First-principles data

Compound; Space group; System; Method; Result
LaNi2P2; I4/mmm; S replacing P, 25% S; r2SCAN meta-GGA; N(E) within ~0.4 eV of E_F 0.651 states/eV per atom
GeSiC; C2/m; -; SevenNet-0 (machine-learned potential); V/N 15 Å^3/atom